Calculated properties

| Compound | Symmetry | System | Theory | Remark | Result |
|---|---|---|---|---|---|
| (2×2)-O_hcp/Ru(0001) at θ_O = 0.25 | - | surface Ru atom (bonded to 9 Ru, and to I of the adsorbate; 1.2 Å below the adsorbate-free surface's top heavy atom) beside intact adsorbed SiH2I2, coverage = 0.99/nm2 | RPBE ΔSCF on r2SCAN+rVV10 geometries | its lab check passed, but had no case like this; at best metastable, as a reacted form is lower | Ru 3d5/2 core-level binding energy relative to EF (calibrated against one experimental peak) 279.63 eV; Ru 3d5/2 core-level shift with respect to the substrate line -0.37 eV |
| ZnInGaO4 | R3m | Si on Ga's site | r2SCAN with HSE06 band edges + a hydrogenic model with r2SCAN's band mass | the host's gap may be too narrow; this method missed its lab check | trap level Et − Ev (+/0) 3.00 eV; trap depth Ec − Et (+/0) 0.03 eV |
| monoclinic hafnium oxide | - | Hg-for-Hf substitution, spin-polarized, total moment 1 μB at charge state -3 and 0 μB at charge state -4, not the lowest-energy structure but a metastable one at charge state -3 | DD-r2SCAN | one charge is never the lowest (negative U); it has rearranged away from the named sites; such values missed their lab check | energy released on relaxing charge state -3 from the equilibrium geometry of charge state -4 to its own 1.39 eV; HR factor, q = -3, starting at the q = -4 geometry 83; accepting-mode phonon energy ħΩ for charge state -3, along the -3/-4 configuration coordinate 14 meV; energy released on relaxing charge state -4 from the equilibrium geometry of charge state -3 to its own 1.64 eV; HR factor, q = -4, starting at the q = -3 geometry 78; accepting-mode phonon energy ħΩ for charge state -4, along the -3/-4 configuration coordinate 18 meV |
| the transition state of the gas-phase reaction MoOCl4 + Si(OH)(OSiH3)3 → Mo(OSi(OSiH3)3)(OH)Cl4 | - | singlet path; second reactant: a molecular model of a lone silanol; surface modeled: silica | ωB97X-V | - | imaginary frequency ν‡ (absolute value) 1165 1/cm; sum of Hirshfeld atomic charges Σq over the fragment from reactant 1 0.11 e |